DFT results

HISS predicts that a defect pair of a P dopant on a Si site and a H interstitial in α-quartz silica (P3₂21, trigonal) (total magnetization (μB): 0 for q = 0, 1 for q = -1) (remark: one charge is never the lowest (negative U)) has a mass-weighted displacement ΔQ between the charge states (0/-1) of 5.80 amu^½ Å and a largest displacement of an atom between the charge states (0/-1) of 0.66 Å.

HSE06 hybrid DFT gives Zn on Si's site near the interface of amorphous SiO2 on amorphous InGaZnO4 (1.0 Å into the amorphous SiO2 from interface 1, at a site bonded to 4 O) (remark: one site in one model; includes a wider rearrangement of the stack; involves a charge at which the stack's own anions bond to each other; not converged with the cell's size; this method missed its lab check; includes rebonding) a mass-weighted displacement ΔQ between the charge states (+2/+1) of 11.5 amu^½ Å.

r2SCAN meta-GGA gives a defect pair of a N dopant on a C site and the Si vacancy in 4H-silicon carbide (P6₃mc, hexagonal) (on a hexagonal C lattice site and a quasi-cubic Si lattice site, total spin moment 1 μB in the 0 charge state and 2 μB in the -1 charge state) (remark: may be a broken-symmetry spin state) a mass-weighted displacement ΔQ between the charge states (0/-1) of 0.62 amu^½ Å and a largest displacement of an atom between the charge states (0/-1) of 0.06 Å.

DD-r2SCAN predicts that Ge on C's site next to Mg on C's site in C (Fd-3m) (net spin 0 μB at charge 0 and 1 μB at charge -1) (remark: it has rearranged away from the named sites) has a mass-weighted displacement ΔQ between the charge states (0/-1) of 2.08 amu^½ Å and a largest displacement of an atom between the charge states (0/-1) of 0.36 Å.

HISS predicts that Tc on Al's site in wurtzite AlN (P63mc) (net spin 0 μB at charge 0 and 1 μB at charge -1, in a metastable form at charge -1) has a mass-weighted displacement ΔQ between the charge states (0/-1) of 1.13 amu^½ Å and a largest displacement of an atom between the charge states (0/-1) of 0.15 Å.

DD-r2SCAN predicts that a Mn dopant on an Al site in rhombohedral LAO (total magnetization (μB): 4 for q = 0, 5 for q = -1) has a mass-weighted displacement ΔQ between the charge states (0/-1) of 2.56 amu^½ Å and a largest displacement of an atom between the charge states (0/-1) of 0.16 Å.

DD-r2SCAN gives B on the N site in h-boron nitride (P6₃/mmc, hexagonal) (total magnetization (μB): 1 for q = -1, 0 for q = -2) a mass-weighted displacement ΔQ between the charge states (-1/-2) of 2.98 amu^½ Å and a largest displacement of an atom between the charge states (-1/-2) of 0.64 Å.

HISS predicts that a defect pair of a substitutional Ge impurity and a substitutional S impurity in silicon (total magnetization (μB): 1 for q = +1, 0 for q = 0) has a mass-weighted displacement ΔQ between the charge states (+1/0) of 0.48 amu^½ Å and a largest displacement of an atom between the charge states (+1/0) of 0.05 Å.

HISS gives Al on Ga's site next to interstitial O in InGaZnO4 (P2/m) (with its cations ordered, net spin 1 μB at charge -1 and 0 μB at charge -2, in a metastable form at charge -2) (remark: one charge is never the lowest (negative U); the pair isn't bound at some charges) a mass-weighted displacement ΔQ between the charge states (-1/-2) of 6.66 amu^½ Å and a largest displacement of an atom between the charge states (-1/-2) of 0.81 Å.

DD-r2SCAN gives Al on Si's site next to Si on N's site in β-Si3N4 (P63/m) (on the N site with 3 Si neighbours at a mean 1.74 Å, net spin 0 μB at charge 0 and 1 μB at charge -1, in a metastable form at charge 0) (remark: one charge is never the lowest (negative U); the pair isn't bound at some charges) a mass-weighted displacement ΔQ between the charge states (0/-1) of 2.46 amu^½ Å and a largest displacement of an atom between the charge states (0/-1) of 0.27 Å.

HSE06 hybrid DFT predicts that a Fe interstitial in α-aluminum oxide (total magnetization (μB): 0 for q = +2, 1 for q = +1, metastable minimum for q = +1) (remark: the spin is unsure; a lower electronic state was found) has a mass-weighted displacement ΔQ between the charge states (+2/+1) of 1.34 amu^½ Å and a largest displacement of an atom between the charge states (+2/+1) of 0.16 Å.

HISS gives a W interstitial in m-hafnia (total magnetization (μB): 1 for q = +5, 0 for q = +4) (remark: the spin is unsure; an unsure charge correction) a mass-weighted displacement ΔQ between the charge states (+5/+4) of 1.93 amu^½ Å and a largest displacement of an atom between the charge states (+5/+4) of 0.10 Å.

HSE06 hybrid DFT predicts that the Sn vacancy in rutile tin dioxide (P4₂/mnm, tetragonal) (total magnetization (μB): 2 for q = -2, 1 for q = -3) (remark: one charge is never the lowest (negative U)) has a mass-weighted displacement ΔQ between the charge states (-2/-3) of 3.06 amu^½ Å and a largest displacement of an atom between the charge states (-2/-3) of 0.21 Å.

r2SCAN meta-GGA gives interstitial Ta in wurtzite GaN (P63mc) (net spin 0 μB at charge +3 and 1 μB at charge +2) (remark: the same atoms are lower as another defect) a mass-weighted displacement ΔQ between the charge states (+3/+2) of 3.61 amu^½ Å and a largest displacement of an atom between the charge states (+3/+2) of 0.22 Å.

r2SCAN meta-GGA gives C on O's site in wurtzite ZnO (P63mc) (net spin 2 μB at charge 0 and 1 μB at charge -1) (remark: one charge would lose its carrier to a band) a mass-weighted displacement ΔQ between the charge states (0/-1) of 2.64 amu^½ Å and a largest displacement of an atom between the charge states (0/-1) of 0.13 Å.

r2SCAN meta-GGA predicts that Zn on In's site in bixbyite In2O3 (Ia-3) (on the In site with 6 O neighbours at a mean 2.19 Å, net spin 1 μB at charge 0 and 0 μB at charge -1, in a metastable form at charge 0) (remark: the same atoms are lower as another defect) has a mass-weighted displacement ΔQ between the charge states (0/-1) of 1.32 amu^½ Å and a largest displacement of an atom between the charge states (0/-1) of 0.10 Å.

HISS predicts that a La dopant on a Hf site in ordered Hf₀.₅Zr₀.₅O₂ (Pc, monoclinic) (total magnetization (μB): 3 for q = +2, 2 for q = +1) (remark: the same atoms are lower as another defect; the spin is unsure) has a mass-weighted displacement ΔQ between the charge states (+2/+1) of 3.33 amu^½ Å and a largest displacement of an atom between the charge states (+2/+1) of 0.17 Å.

DD-r2SCAN predicts that a defect pair of an O dopant on an As site and a H interstitial in gallium arsenide (total magnetization (μB): 1 for q = +1, 0 for q = 0, metastable minimum for q = 0) (remark: one charge is never the lowest (negative U); it has rearranged away from the named sites) has a mass-weighted displacement ΔQ between the charge states (+1/0) of 9.77 amu^½ Å and a largest displacement of an atom between the charge states (+1/0) of 0.77 Å.

DD-r2SCAN predicts that a Zn dopant on a Si site in zinc-blende Si₀.₅Ge₀.₅ (ordered alloy, total magnetic moment 1 μB for q = -1 and 0 μB for q = -2) has a mass-weighted displacement ΔQ between the charge states (-1/-2) of 1.49 amu^½ Å and a largest displacement of an atom between the charge states (-1/-2) of 0.06 Å.

r2SCAN meta-GGA gives an Au dopant on a Zr site in monoclinic zirconium dioxide (total magnetization (μB): 1 for q = -2, 0 for q = -3, metastable minimum for q = -3) a mass-weighted displacement ΔQ between the charge states (-2/-3) of 4.94 amu^½ Å and a largest displacement of an atom between the charge states (-2/-3) of 0.39 Å.

HISS predicts that a defect pair of a Ca dopant on a Ga site and the O vacancy in beta-gallium(III) oxide (C2/m, monoclinic) (Ga site with 4 O neighbours at a mean 1.84 Å and O site with 3 Ga neighbours at a mean 1.91 Å, magnetic moment 2 μ_B at q = +3 and 1 μ_B at q = +2) has a mass-weighted displacement ΔQ between the charge states (+3/+2) of 3.03 amu^½ Å and a largest displacement of an atom between the charge states (+3/+2) of 0.25 Å.

HISS predicts that Hf on Ga's site in zinc-blende GaP (F-43m) (net spin 1 μB at charge 0 and 2 μB at charge -1) has a mass-weighted displacement ΔQ between the charge states (0/-1) of 0.97 amu^½ Å and a largest displacement of an atom between the charge states (0/-1) of 0.03 Å.

HSE06+D3(BJ) gives interstitial oxygen close to the interface of a-HfO₂ on 1L WS₂ (0.1 Å into the monolayer WS2 from interface 1, bonded to 1 S at charge 0, bonded to 1 H + 1 Hf at charge -2) (remark: one site in one model; the defect moves or rebonds away from this site; this method missed its lab check; includes rebonding) a mass-weighted displacement ΔQ between the charge states (0/-2) of 10.5 amu^½ Å.

HSE06 hybrid DFT gives an N vacancy near the interface of Al2O3 on Al0.25Ga0.75N(0001) (3.5 Å into the Al0.25Ga0.75N from interface 2, the N face, (000-1), of Al0.25Ga0.75N against Al2O3, at a site bonded to 4 Ga) (remark: one site in one model; not converged with the cell's size; this method missed its lab check; includes rebonding) a mass-weighted displacement ΔQ between the charge states (+3/+1) of 8.6 amu^½ Å.

HSE06 hybrid DFT gives V_N near the Si₂N₂O/Si(001) interface (at a depth of 0.4 Å in amorphous Si₂N₂O from interface 1, 3-fold coordinated by Si) (remark: one site in one model; one charge is only metastable; this method missed its lab check; includes rebonding) a mass-weighted displacement ΔQ between the charge states (+1/-1) of 11.6 amu^½ Å.

HSE06 hybrid DFT gives interstitial H near the interface of SiO2 on relaxed Si0.75Ge0.25(001) (0.2 Å into the Si₀.₇₅Ge₀.₂₅ from interface 1, 2 Si neighbours at charge +1, 1 Si at charge -1) (remark: one site in one model; its depth differs with its charge; this method missed its lab check; includes rebonding) a mass-weighted displacement ΔQ between the charge states (+1/-1) of 8.0 amu^½ Å.